According to HSE06+D3, CaMgAsCl [R$\bar{3}$m, no. 166] has a lattice constant a of 4.282 Å, a lattice constant c of 37.46 Å, a density of 2.928 g/cm³, a mean distance to the nearest neighbour of 2.693 Å, a shortest distance from Ca to its first shell of neighbours of 2.777 Å and a longest distance from Ca to its first shell of neighbours of 3.066 Å.